r2SCAN+rVV10 run on H–Si(100)(2×1) with one Si–H bond per dimer atom, gain peak (mostly the antisymmetric C-H stretch of CH3 bonded to C) in the infrared difference spectrum (after less before, reacting groups only, field normal to the surface, 20 cm-1 line width) of the step Si-H* + Hf(NEtMe)4 → Si-NEtMe* + HfH(NEtMe)3, A_cell = 1.2 nm² (remark: not checked against measurements; this method's intensities are noisy on Si and Ge, and weak ones by twofold or more; the product may have lower forms) finished: IR intensity gain per cell, expressed as a single line of equal peak height = 13 km/mol
r2SCAN+rVV10 run on β-Si3N4(0001) with NH2 and NH coverages of 6.0 and 6.0 nm⁻², gain peak (mostly the N-H stretch of hydrogen-bonded NH bonded to two Si; the higher in wavenumber of 2 such) in the infrared difference spectrum (after less before, reacting groups only, field normal to the surface, 20 cm-1 line width) of the step N-H* + SiMe2(NMe2)2 → N-SiMe2(NMe2)* + HNMe2, A_cell = 1.5 nm² (remark: not checked against measurements; the product may have lower forms) finished: IR intensity gain per cell, expressed as a single line of equal peak height = 23 km/mol
r2SCAN+rVV10 run on α-cristobalite SiO2(101) with 4.9 single silanols per nm², gain peak (mostly the N-C stretch of CH3 bonded to N) in the infrared difference spectrum (after less before, reacting groups only, field normal to the surface, 20 cm-1 line width) of the step O-H* + Hf(NEtMe)4 → O-Hf(NEtMe)3* + HNEtMe, 1.6 nm² cell (remark: not checked against measurements; the product may have lower forms) finished: IR intensity gain per cell, expressed as a single line of equal peak height = 14 km/mol